Calculated properties

According to PBEsol, hexagonal dicobalt germanide (at 6 GPa) has a N(E) within ~0.2 eV of E_F of 1.066 states/eV per atom.

At the r2SCAN+rVV10 level, SnWS3Se (P3m1) shows a N(E) within ~0.2 eV of E_F of 0.196 states/eV per atom.

According to PBEsol, PtNiGe2 (Pmc2_1) (-3% uniaxial strain along [001], other dimensions held) has a N(E) within ~0.2 eV of E_F of 0.290 states/eV per atom, a strain energy per atom of 11.26 meV atom⁻¹ and a uniaxial tensile stress (negative in compression) of -8.322 GPa.

At the PW91 level, fcc tantalum shows a N(E) within ~0.2 eV of E_F of 1.241 states/eV per atom and an average Fermi velocity of 5.512 10⁵ m/s.

At the PBE level, In2BAsBi2 (P3m1) (at 2 GPa) shows a N(E) within ~0.2 eV of E_F of 0.183 states/eV per atom.

According to PBE+D3(BJ), Cd2AsCl (R-3m) (at 4 GPa) has a N(E) within ~0.2 eV of E_F of 0.202 states/eV per atom and an average Fermi velocity of 6.010 10⁵ m/s.

According to PBEsol, alpha-hafnium (+1.5% biaxial strain in the (10-10) plane) has a N(E) within ~0.2 eV of E_F of 0.832 states/eV per atom, an average Fermi velocity of 3.771 10⁵ m/s, a strain energy per atom of 6.844 meV atom⁻¹ and a mean in-plane normal stress in the tension-positive convention of 3.251 GPa.

At the r2SCAN+rVV10 level, ordered NiSbS1.5Se1.5 (R3) shows a N(E) within ~0.2 eV of E_F of 0.533 states/eV per atom.

At the PW91 level, YRe2SiC (Cmcm) (at 4 GPa) shows a N(E) within ~0.2 eV of E_F of 0.434 states/eV per atom.

At the PW91 level, CeN2 (Fm-3m) (at 6 GPa) shows a N(E) within ~0.2 eV of E_F of 0.852 states/eV per atom and an average Fermi velocity of 3.847 10⁵ m/s.

According to PBE, Ag6InSn (Pmm2) (+1.5% biaxial strain in the (100) plane, other dimensions held) has a N(E) within ~0.2 eV of E_F of 0.323 states/eV per atom, a strain energy per atom of 4.118 meV atom⁻¹ and a mean in-plane normal stress in the tension-positive convention of 2.116 GPa.

According to LDA, Ba2MnFeO6 (P4/mmm) (+3% biaxial strain in the (001) plane) has a N(E) within ~0.2 eV of E_F of 0.415 states/eV per atom, a spin polarization near the Fermi level of 52.16 % and a maximum local spin moment of 2.741 Bohr magnetons.

At the r²SCAN level, NbMoN2 (P6_3/mmc) shows a N(E) within ~0.2 eV of E_F of 0.312 states/eV per atom.

At the PBEsol level, NiAg2Al3 (P4/mmm) (-0.75% biaxial strain in the (001) plane) shows a N(E) within ~0.2 eV of E_F of 0.253 states/eV per atom, a strain energy per atom of 0.521 meV atom⁻¹ and a mean in-plane normal stress in the tension-positive convention of -0.481 GPa.

According to PBE, 1T-lithium vanadium disulfide (remark: not the ground state) has a N(E) within ~0.2 eV of E_F of 0.944 states/eV per atom, an average Fermi velocity of 0.987 10⁵ m/s, a spin polarization near the Fermi level of 97.48 % and a maximum local spin moment of 1.755 Bohr magnetons.

According to revTPSS, Ru3Co (Pmm2) has a N(E) within ~0.2 eV of E_F of 0.983 states/eV per atom, an average Fermi velocity of 3.969 10⁵ m/s, a spin polarization near the Fermi level of -2.25 % and a maximum local spin moment of 0.731 Bohr magnetons.

According to r²SCAN, W3Mo (P2/m) (+4.5% shear strain between [001] and [010]) (remark: doubtful: the differences between the cells may be largely numerical noise or rounding) has a N(E) within ~0.2 eV of E_F of 0.423 states/eV per atom and an average Fermi velocity of 8.004 10⁵ m/s.

According to PBEsol, murashkoite (iron monophosphide) (remark: doubtful) has a N(E) within ~0.2 eV of E_F of 0.267 states/eV per atom.

At the r²SCAN level, Nb4CN3 (Cmmm) shows a N(E) within ~0.2 eV of E_F of 0.372 states/eV per atom.

According to AM05, NbSiC2 (P3m1) has a N(E) within ~0.2 eV of E_F of 0.253 states/eV per atom.

At the PBEsol level, WSi2 (tungsten disilicide) (P6/mmm) shows a N(E) within ~0.2 eV of E_F of 0.420 states/eV per atom and a total energy with respect to the MoSi2 structure type of 690.8 meV atom⁻¹.

According to PBE, PtNi3Si4 (Pm) (at 7.5 GPa) has a N(E) within ~0.2 eV of E_F of 0.280 states/eV per atom.

According to PBE, Mo2Re2ZnAl (Cm) (+3.6% biaxial strain in the (100) plane) has a N(E) within ~0.2 eV of E_F of 0.626 states/eV per atom, a strain energy per atom of 35.45 meV atom⁻¹ and a mean in-plane normal stress in the tension-positive convention of 10.13 GPa.

According to PBE, ZrMoN2 (R-3m) has a N(E) within ~0.2 eV of E_F of 0.534 states/eV per atom.